formula, space group, theory, remark, result
Zn5SSe4, R3m, PBEsol+D3(BJ), -, ΔEf -0.6 eV atom⁻¹
MgV2Te4, C2/m, r²SCAN+rVV10, -, net magnetization 0.6 μ_B/atom
Pt6In2N, Fm-3m, HSE06, -, calculated electronic band gap 0.0 eV
Zn4Te3Se, P-43m, r²SCAN, -, cell volume per atom 27 Å³/atom
Al2GaB6, R-3m, LDA, without LO-TO splitting, ω_max(Γ) 962 1/cm
ZnNiH3, Pm-3m, PBEsol, -, minimum optical phonon frequency ω_min at the Γ point (imaginary modes negative) -80.50 1/cm
ZrNi2P2, P-3m1, PBEsol, -, bulk modulus K 176 GPa
W2TiMoSe8, Pmm2, LDA, -, electronic density of states near the Fermi level (within about 0.4 eV) 0.361 states/eV per atom